Compound; Symmetry; Case; Functional; Result
hexagonal MgB2(11-20) surface; -; 7.6 Å slab; vdW-DF-cx; D(E) averaged from about 0.2 eV below to about 0.2 eV above EF 0.322 states/eV per atom
LiAgCl2; R3m; (11-20) surface, 6.0 Å film; vdW-DF-cx; EA 3.5 eV
Zn2CdS3; Cmc2_1; -; PBEsol; "relative permittivity εr (electronic contribution, averaged over directions) 6.098; orientationally averaged refractive index in the long-wavelength limit 2.470"
Sn3PtSe4S4; C2/m; -; PET-OMat-S (machine-learned potential); "polycrystalline shear wave velocity 2.067 km/s; θD from elastic constants 232.0 K"
In2AlGa5N2As6; Cm; -; PBE; formation energy -0.2 eV atom⁻¹
Sr2TiSnO6; I4/m; Ga substituting for Sn, 1 in 4; PBE; "lattice constant a 5.645 Å; c lattice constant 8.059 Å; ⟨dNN⟩ (dopant site, 6-fold coordination) 2.030 Å; lattice volume change on a per-atom basis -1.073 %"
MoO3; Pm-3m; Mo_i× defect, 32-site supercell; PBEsol; D(E) averaged from about 0.4 eV below to about 0.4 eV above EF 0.384 states/eV per atom
Cs3HF2(001) surface; Immm; 19.2 Å slab; PBEsol; specific surface energy 0.3 J/m2